DFT results

compound; case; theory; remark; result
Cd(0001)/single-layer TiS3; -; r2SCAN+rVV10 with HSE06 band edges; this method failed a lab check: a barrier's change between two contacts, against spectra; "n-type Schottky barrier 0.172 eV; p-type Schottky barrier 0.944 eV"
P-4m2 InGaAs2(100) [zincblende (110)] on R3m BaTiO3(11-20); -; r2SCAN+rVV10 with HSE06 band edges; -; "VBO (film − the substrate) 3.45 eV; CBO (film − the substrate) 0.34 eV"
TaN-terminated tungsten carbide-structured TaN(10−11) covered by CoAl(110); -; r2SCAN+rVV10; -; "interfacial work of separation 3.32 J/m^2; work of adhesion Wad (at most 2γ_metal) 3.32 J/m^2; wetting angle θ 76 deg; interfacial distance 2.00 angstrom"
Rh3Te2/β-Ga2O3(100) Schottky junction; -; DFT (r2SCAN); -; specific interfacial energy 0.90 J/m^2
Fm-3m TiC(100) on Fm-3m LiBr(100); -; r2SCAN+rVV10 with HSE06 band edges; this method failed a lab check: a barrier's change between two metals on one substrate; "n-type Schottky barrier 3.64 eV; p-type Schottky barrier 2.49 eV"
Al substituting for Ga or In at the In0.25Ga0.75N/GaN(0001) interface; 0.71×10¹⁴ cm⁻²; DFT (r2SCAN); -; "energy of segregation to the interface from within GaN -0.07 eV; energy of segregation to the interface from within In0.25Ga0.75N 0.01 eV; change in band lineup (In0.25Ga0.75N minus GaN) 0.01 eV"
Mo0.25W0.75S2/MoSeS van der Waals heterostructure; -; r2SCAN+rVV10 with HSE06 band edges; -; CBO (top layer − the bottom layer) 0.438 eV
crystalline MgZr on amorphous HfO2 with 2 O/nm² between them; -; DFT (r2SCAN); a learned potential made the glass; "work function Φ of the detached electrode 3.726 eV; unrelaxed work of adhesion 3.267 J/m^2"
CaPdF6(01-12)/YPO4(110) stack; -; r2SCAN+rVV10 with HSE06 band edges; -; "VBO (film − the substrate) -1.70 eV; CBO (film − the substrate) -5.14 eV"
Fm-3m Mg2Si(111) on Pmn21 Cu2MgSiSe4(010); -; r2SCAN+rVV10; -; "interfacial work of separation 0.75 J/m^2; minimum interfacial distance 2.21 angstrom; interface dipole potential -1.22 eV"
In replacing Si at the interface between C49-TiSi2(131) and Si(111); 1.3×10¹⁴ cm⁻²; DFT (r2SCAN); "a nearly equal site gives another shift; an idealized interface; this method failed its lab check"; energy difference between X_Si in bulk C49-TiSi2 and the impurity at the main interface site (bulk minus interface) 1.01 eV
BeO(10-10)/TlF(100) stack; -; r2SCAN+rVV10 with HSE06 band edges; -; "VBO (film − the substrate) -2.40 eV; CBO (film − the substrate) 3.70 eV"
In0.5625Al0.1875Ga0.25As0.75Sb0.25–Al0.1875Ga0.8125Sb heterointerface (substrate: GaSb(001)); -; HSE06 + spin-orbit coupling; -; "CBO (second layer − the first layer) 0.675 eV; VBO (first layer − the second layer) -0.332 eV; computed energy gap of the first layer 0.457 eV; computed energy gap of the second layer 0.800 eV"
Zr on Ge(111); -; DFT (r2SCAN); -; specific interfacial energy -2.19 J/m^2
BeAl2O4(101) covered by Rh(111); -; r2SCAN+rVV10; this method failed a lab check: a work of adhesion's change between two substrates; "interfacial work of separation 1.39 J/m^2; work of adhesion Wad (at most 2γ_metal) 1.39 J/m^2; wetting angle θ 119 deg"
tetragonal YSi2(001) grown on MgRh2O4(100); -; r2SCAN+rVV10; -; "minimum interfacial distance 1.68 angstrom; interface dipole potential -0.95 eV"
PbSnO3–KNb0.75Sb0.25O3 heterointerface (substrate: KNb0.75Sb0.25O3(001)); -; a dielectric-dependent hybrid + spin-orbit coupling; this method failed a lab check: barrier for electrons; CBO (second layer − the first layer) -0.633 eV
Si-terminated Mo3Si(110) covered by In(101); -; r2SCAN+rVV10; -; "interfacial work of separation 1.58 J/m^2; work of adhesion Wad (at most 2γ_metal) 1.03 J/m^2; wetting angle θ 0 deg; interfacial distance 2.10 angstrom"
Pd(110)/single-layer phosphorene; -; r2SCAN+rVV10; -; "rigid work of separation 2.747 J/m^2; interlayer distance 1.802 angstrom; contact work function 4.837 eV; shift of the vacuum level caused by the 2D overlayer -0.169 eV"
fcc Co(110) grown on YNiSb(110); -; r2SCAN+rVV10; -; "minimum interfacial distance 2.44 angstrom; interface dipole potential 0.98 eV"
HgF2(111)/InGaO3(0001) stack; -; r2SCAN+rVV10 with HSE06 band edges; -; "VBO (film − the substrate) -1.14 eV; CBO (film − the substrate) -1.95 eV"
R-3m B(10-11) on Pna21 LiB3O5(210); -; r2SCAN+rVV10 with HSE06 band edges; -; "VBO (film − the substrate) 4.30 eV; CBO (film − the substrate) -2.07 eV"
Pmn21 Ag3AsS4(010) on Pmn21 Cu2HgSiSe4(010); -; r2SCAN+rVV10 with HSE06 band edges; -; "VBO (film − the substrate) -0.47 eV; CBO (film − the substrate) 0.07 eV"
ZrN(100) grown on PbS(100); -; r2SCAN+rVV10; this method failed a lab check: work of separation; interfacial work of separation 0.91 J/m^2